We ran DFT-PBEsol on Zn3HgSe2STe in Pm and found that its bulk modulus B<sub>0</sub> is 58 GPa. We ran DFT-PBEsol on Co1 Nb4 Pd1 Ti6 in I4/mmm and found that its bulk modulus B<sub>0</sub> is 157 GPa. We ran DFT-PBEsol on Ir1 La1 Sn3 in I4mm and found that its bulk modulus B<sub>0</sub> is 89 GPa. When Ge1 Li1 Zn1 in F-43m is calculated with AM05, the bulk modulus B<sub>0</sub> is 48 GPa.